First-principles data

Compound & System & Method & Result \\
\hline
clean (010) face of β-Ga₂O₃ & reaction NH3 → NH2* + H* (dissociative adsorption), 1.37 nm² supercell & r²SCAN+rVV10 & d(H–O) at the TS (bond formed) 0.99 Å; d(N–Ga) at the TS (bond formed) 1.87 Å; R(H-N) in the transition-state geometry, bond broken 2.02 Å; lower bound on the imaginary vibrational wavenumber of the transition state 217 cm⁻¹ \\
β-Si3N4(0001) with 6.0 NH2 and 6.0 NH per nm² & reaction N-H* + B(OMe)3 → N-B(OMe)2* + MeOH (first ligand exchange), 1.50 nm² cell & r²SCAN+rVV10 & TS bond length of the new H-O bond 1.24 Å; TS bond length of the new B-N bond 1.50 Å; saddle-point distance R(N···H) of the bond broken in the reaction 1.31 Å; saddle-point distance R(B···O) of the bond broken in the reaction 1.60 Å; lower bound for the imaginary frequency ν‡ at the saddle point 890 cm⁻¹ \\